Crystal; Space group; System; Theory; Median free path (heat carriers) [nm]; Median speed (heat carriers) [km/s]; Median lifetime (heat carriers) [ps]
monoclinic perovskite bismuth scandate; -; at 600 kelvin; r2SCAN; 4.3; 2.1; 2.9
As2 Ni1 O6; P3̄1m; at 300 kelvin; r²SCAN+U; 60; 4.0; 13
Au1 K1 S1; Cmcm; at 300 kelvin; r²SCAN+rVV10; 8.7; 1.5; 5.7
Ca3 La1 P3; P2₁3; at 600 kelvin; r2SCAN; 9.0; 2.6; 2.8
Mg1 O3 Zn2; Cc; at 600 kelvin; r2SCAN; 55; 3.4; 14
cubic perovskite barium ruthenate; -; at 600 kelvin; r2SCAN; 5.6; 3.2; 2.5
Pd₂In₂O₇ pyrochlore; -; at 600 kelvin; r2SCAN; 67; 3.5; 12
K1 Ni1 O9 P3; R3; at 300 kelvin; r²SCAN+U; 16; 3.1; 5.2
As2 Ca4 Te1; Fd3̄m; at 300 kelvin; r²SCAN+rVV10; 26; 1.9; 13
Co1 F6 Pd1; R3̄; at 300 kelvin; r²SCAN+U; 32; 3.2; 9.9
AgCrSnSe2S2; Imm2; at 300 K; r2SCAN; 58; 2.0; 24
C2 N4 O1 Y2; C2/c; at 300 kelvin; r2SCAN; 29; 3.4; 7.0
monoclinic cobalt metavanadate; -; at 600 kelvin; r²SCAN+U; 2.0; 3.3; 0.66
Ca1 Fe1 O6 Sn2; P4₂/nmc; at 300 kelvin; r²SCAN+U; 33; 3.5; 10
In1 Sb1 Se4; P2/m; at 300 kelvin; r²SCAN+rVV10; 26; 2.1; 11
TiS (titanium monosulfide); P6₃/mmc; at 300 kelvin; r2SCAN; 38; 4.1; 9.0
Sr2GeO4; I4/mmm; at 300 K; r2SCAN; 46; 3.5; 12
BaSe (barium selenide); Pm3̄m; at 300 kelvin; r²SCAN+rVV10; 6.4; 2.5; 2.5
In1 O4 W1; Cmmm; at 600 kelvin; r²SCAN+U; 21; 3.2; 5.8
Ag3 P7 Sn1; P2₁/m; at 600 kelvin; r2SCAN; 40; 2.4; 12
rock-salt scandium monosulfide; -; at 600 kelvin; r2SCAN; 110; 4.1; 22
NdBi2O4I; P4/mmm; at 300 K; r2SCAN; 19; 1.9; 12
Al1 Ir1 O6 Sc1; P3̄1c; at 600 kelvin; r2SCAN; 23; 3.3; 5.6
F6 Fe1 Na1 Sr1; P2₁2₁2₁; at 300 kelvin; r²SCAN+U; 2.7; 1.7; 1.6